Calculated properties

KNaTcBr6 in P-31c, No. 163 | r2SCAN+rVV10 | Tc–Br nearest-neighbor distance: 2.52 Å | Na–Br nearest-neighbor distance: 2.91 Å | K–Br nearest-neighbor distance: 3.21 Å
Ra2AtBrF2 in P4mm | r2SCAN+rVV10 | hole effective mass in the ab plane: 1.3 m₀ | c-axis hole effective mass: 45 m₀
melilite-type Sr2ZnGe2OS6 | r2SCAN + spin-orbit coupling | VB spin splitting: 0.00 meV | magnitude of the conduction-band spin splitting: 0.00 meV
CoNi9Sb2 in P4/mmm | r²SCAN | density of states at the Fermi level with spin-orbit coupling: 0.94 per eV per atom
SrCuAs2 in I4/mmm, No. 139 | r²SCAN | ε″ (interband, 0.5 eV): 35 | ε″ (interband, 0.75 eV): 20 | ε″ (interband, 1 eV): 17 | ε″ (interband, 1.25 eV): 7.0 | ε″ (interband, 1.5 eV): 3.6 | ε″ (interband, 2 eV): 1.8
Ra2HgSn in Fm-3m, No. 225 | r²SCAN | electron effective mass: 0.13 m₀
Rb2Na4Co2O5 in P4_2/mnm, No. 136 | r2SCAN+U | electron density-of-states effective mass: 0.64 m₀ | 300 K effective density of conduction-band states NC: 1.3e+19 per cm³ | energy of the next same-spin conduction band above the lowest conduction band: 0.44 eV | valence band DOS mass: 27 m₀ | NV (300 K): 3.5e+21 per cm³ | E(VB) − E(VB−1) in the spin channel of the valence-band maximum: 0.00 eV
Pd2CuGe in Cmcm | r²SCAN | reflectance at 450 nm: 49 % | reflectance at 550 nm: 54 % | reflectance at 633 nm: 55 % | reflectance at 650 nm: 55 %
CsReCl4 in Ama2, No. 40 | r2SCAN+rVV10 | electron density-of-states effective mass: 10 m₀ | 300 K effective density of conduction-band states NC: 8.1e+20 per cm³ | energy difference between the first and second conduction bands: 0.00 eV | valence band DOS mass: 15 m₀ | NV (300 K): 1.5e+21 per cm³ | energy separation between the two highest valence bands: 0.00 eV
rock-salt AmN | r²SCAN | Am 6d partial density of states at the Fermi level per eV per Am atom: 0.21 | Am 5f partial density of states at the Fermi level per eV per Am atom: 1.61 | N 2p partial density of states at the Fermi level per eV per N atom: 0.18
D03 Mn3Si | r²SCAN | stiffness matrix element C11: 240 GPa | stiffness matrix element C12: 170 GPa | stiffness matrix element C44: 141 GPa
RbCuFe(PO4)2 in P2_1/c, No. 14 | r2SCAN+U | magnetic moment: 0.00 μB per atom